Simulation summary

According to r²SCAN on HSE06 geometries, the Ti–N complex (Ti_Hf–N_O) in HZO (Pc) (polar orthorhombic phase, Hf and Zr in alternate (001) planes, charge 0, spin 1/2, on the O site with 2 Hf and 1 Zr at a mean 2.11 Å, about C1 symmetry, nucleus: N with 1 Ti at 1.94 Å, 1 Hf at 2.26 Å and 1 Zr at 2.29 Å, part of the defect and with the most spin) (remark: this charge is never the stable one) has a quadrupole coupling eQVzz/h of ¹⁴N of 5.37 MHz and a net spin on the atom (in its Voronoi cell) of 0.824 electrons.
At the HSE level, Al on Ga's site next to F on N's site in wurtzite GaN (P63mc) (charge +1, spin 1/2, about Cs symmetry, nucleus: N with 4 Ga at 1.94 to 1.95 Å, 1.94 Å from the atom with the most spin, mean of 2 alike) (remark: this charge is never the stable one; the sign means little, as η is near 1) shows a quadrupole coupling eQVzz/h of ¹⁴N of 0.19 MHz and a field-gradient asymmetry η of 0.96.
At the r²SCAN on HSE06 geometries level, Ti at the Al position (Ti_Al) in aluminum nitride (charge -1, spin 1, about C3v symmetry, nucleus: N with 3 Al at 1.83 to 1.85 Å and 1 Ti at 2.07 Å, 2.07 Å from the atom with the most spin, mean of 3 alike) shows a quadrupole coupling eQVzz/h of ¹⁴N of -0.62 MHz and a net spin on the atom (in its Voronoi cell) of 0.046 electrons.
At the r²SCAN on HSE06 geometries level, the Mg–C complex (Mg_B–C_N) in c-boron nitride (charge +1, spin 1/2, about C1 symmetry, nucleus: N with 4 B at 1.55 to 1.57 Å, 2.39 Å from the atom with the most spin) (remark: probably depends on the cell's size) shows a quadrupole coupling eQVzz/h of ¹⁴N of 0.33 MHz and a net spin on the atom (in its Voronoi cell) of 0.051 electrons.
According to r²SCAN on HSE06 geometries, B on Si's site next to C on N's site in Si2N2O (Cmc21) (charge -1, spin 1/2, about C1 symmetry, nucleus: N with 3 Si at 1.72 to 1.73 Å, 2.83 Å from the atom with the most spin) has a quadrupole coupling eQVzz/h of ¹⁴N of -1.95 MHz and a net spin on the atom (in its Voronoi cell) of 0.030 electrons.
According to r²SCAN on HSE06 geometries, C on Si's site next to Ti on Si's site in β-Si3N4 (P63/m) (charge +1, spin 1/2, about C1 symmetry, nucleus: N with 3 Si at 1.74 to 1.75 Å, 2.81 Å from the atom with the most spin) has a quadrupole coupling eQVzz/h of ¹⁴N of -1.83 MHz and a net spin on the atom (in its Voronoi cell) of 0.066 electrons.
According to r²SCAN on HSE06 geometries, the Zn–N complex (Zn_Al–N_O) in corundum (alumina) (charge +1, spin 1/2, about C1 symmetry, nucleus: N with 1 O at 1.42 Å, 2 Al at 1.94 to 2.03 Å and 1 Zn at 2.22 Å, part of the defect and with the most spin) (remark: this charge is never the stable one) has a quadrupole coupling eQVzz/h of ¹⁴N of -7.46 MHz and a net spin on the atom (in its Voronoi cell) of 0.689 electrons.